DFT results

Calculations on CuAu-type PtNi (at 8 GPa) with WC yield a volume of 12.5 Å³/atom.
With PBEsol, we obtain for HfSn3S8 (I-42m) a formation energy per atom of -0.55 eV/atom.